DFT results

Calculations on K$_2$O$_6$SbTa (P4/mmm, no. 123) with r2SCAN yield a volume per atom of 12.6 Å³ per atom.
Calculations on GeSi$_2$ (R-3, no. 148) with HSE06+D3 yield an E$_{form}$ of 0.21 eV atom⁻¹.
Calculations on Ta3Nb3V2Ir8Ge8 (P-4) with Meep, on r²SCAN with the gap of HSE06 yield a pass-axis transmittance of the wire grid at 365 nm of 57 %.
Calculations on the (010) surface of Bi2Sb (Imma) with r²SCAN+rVV10 yield a vacuum work function of 3.99 eV.
Calculations on KDyF4 (No. 123) with r2SCAN (remark: 4f moments left out) yield a total magnetic moment per atom of 0.00 μ_B/atom.
With r²SCAN+D4, we obtain for TeTi$_2$ (P4/nmm, no. 129) a bulk modulus B$_0$ of 46 GPa.
With AMSET (on r²SCAN's bands), we obtain for Al$_2$As$_{10}$Au$_3$GaLi$_{10}$Zn$_4$ (C2, no. 5) an electron mobility in the photodiode of 1497.3 cm2/V·s and a μ$_p$ in the photodiode of 133.1 cm2/V·s.
Calculations on calcium hydroxybromide (P6$_3$mc, no. 186) with r²SCAN+rVV10 yield an E$_{form}$ of -2.21 eV atom⁻¹.